amorphous In-Ga-Zn oxide (In:Ga:Zn = 1:2:1), O atom (neighbours Ga at 1.81 Å (which has 4 O), Zn at 1.90 Å (3 O), In at 2.04 Å (5 O); 3.02 Å from the defect) at an O vacancy (charge +1; the missing O was bonded to 1 Ga and 3 Zn; nearest metals Zn at 1.8 Å, Zn at 1.8 Å, Zn at 2.1 Å, Ga at 2.7 Å and In at 3.5 Å) / HSE06 on r2SCAN geometries (remark: a learned potential made the glass; it may ionize in a larger cell; this form is never the stable one in HSE06) / integrated s spin density within the atom's PAW sphere 0.008 electrons / l = 1 projected spin population in the atom's PAW augmentation sphere 0.027 electrons
monoclinic HfO2, Na substitutional on Hf (NaHf), N↑ − N↓ equivalent to 1 μB at q = 0 and 0 μB at q = -1, higher-lying local minimum at q = 0 / DD-r2SCAN (remark: the host also self-traps holes; such values missed their lab check) / E_opt (vertical), hole photoionization to the valence band from charge 0 3.08 eV